Calculated properties

AlAu3BiSb in #11 / r²SCAN (remark: doubtful: it includes the strain energy of another functional's geometry) / formation energy from the elements: -0.09 eV atom⁻¹
V4Nb2MoWS16 in Amm2 / r2SCAN+rVV10 / electronic density of states near the Fermi level (within about 0.4 eV): 0.304 states/eV per atom / electron spin polarization in an energy window around EF: -13.92 % / largest local magnetic moment (spin contribution): 1.002 μ_B